When Ga5IrTi6 [No. 71] is calculated with r²SCAN, the net spin moment is 0.00 μ_B/atom. We ran r²SCAN on FeNi3 [No. 59] and found that its net spin moment is 1.28 μ_B/atom. In experiments on FeNi3 (Cu3Au type, Pm-3m), the saturation moment per atom is 1.2 μB (0 K, ordered state). We ran r²SCAN on V14MoAu [P4/mmm] and found that its net spin moment is 0.00 μ_B/atom. When AlS7TiY3 [No. 173] is calculated with r²SCAN, the net spin moment is 0.00 μ_B/atom.